First-principles data

When a substitutional Sr impurity at the Hf site in ferroelectric orthorhombic hafnium(IV) oxide (charge -1, spin 1/2, about C1 symmetry, nucleus: Hf with 7 O at 2.02 to 2.27 Å, 4.0 Å from the atom with the most spin) is calculated with PBEsol on HSE06 geometries (remark: this charge is never the stable one; the electron may be partly the host's own; the isotropic part lacks core polarization), the ¹⁷⁷Hf isotropic hyperfine parameter a_iso is 11.2 MHz and the ¹⁷⁷Hf dipolar HFC A_dip (A∥ = A_iso + 2A_dip) is 5.45 MHz.